Computed values

Compound, Symmetry, Functional, Result
SnNiSc, "Pnma, #62", r2SCAN, percent change in lattice parameter a per 1% change in volume 0.49; relative change in lattice constant b (%) for a volume expansion of 1% 0.33; % change in c per 1% change in cell volume 0.18
NaHSO4·H2O, "Cc, #9", r2SCAN, percent change in lattice parameter a per 1% change in volume 0.24; relative change in lattice constant b (%) for a volume expansion of 1% 0.24; % change in c per 1% change in cell volume 0.39
Pt2In3, P-3m1, r2SCAN, percent change in lattice parameter a per 1% change in volume 0.35; % change in c per 1% change in cell volume 0.30
Ba3BO7P, "P63mc, #186", r2SCAN, percent change in lattice parameter a per 1% change in volume 0.33; % change in c per 1% change in cell volume 0.35